First-principles data

| Compound | Symmetry | Case | Method | Remark | Substitution energy [eV] |
|---|---|---|---|---|---|
| tetragonal cadmium silicon arsenide | P-4m2, no. 115 | boron on the silicon site (B_{Si}), 1-in-8 replacement | DFT-LDA | doubtful: it includes the strain energy of another functional's geometry | 1.1 |
| tetragonal Ti4Mn3Fe intermetallic | P4/mmm, no. 123 | magnesium on the titanium site (Mg_{Ti}) (next to 8 Mn), 1-in-16 replacement | SevenNet-0 (machine-learned potential) | - | 1.7 |
| triclinic As5Te7I | P1, no. 1 | silicon on the arsenic site (Si_{As}) (site 1 of 5), 1-in-10 replacement | MACE-MPA-0+D3(BJ) (machine-learned potential) | - | 0.2 |
| rhombohedral Ti2Co3Sn2 intermetallic | R3m, no. 160 | copper on the cobalt site (Cu_{Co}) (site 3 of 3), 1-in-12 replacement | r²SCAN | doubtful: the cells may be in different spin or electronic states, so their differences needn't come from the stated change | 0.5 |